First-principles data

We ran r2SCAN meta-GGA on V$_{3}$Ga$_{2}$N in P4$_{1}$32, cubic and found that its crystal density is 7.22 g cm⁻³, its decomposition energy (negative if stable) is 5 meV atom⁻¹, its cohesive energy of the solid is 4.77 eV per atom and its electronic density of states at the Fermi level N(E$_{F}$) is 0.45 per eV per atom. As measured, it has a density of 7.01 g/cm³ (cubic, calculated from lattice parameter).